At the r2SCAN+rVV10 level, the removal of one surface atom as GeCl(g) on Ge(110), with one H on each top Ge atom, after replacing 8.8 H per nm² by Cl (1.36 nm² cell) (remark: not checked against measurements; an upper bound) shows a removal energy (at the easiest site found, with any ligands taken from the surface) of 3.73 eV.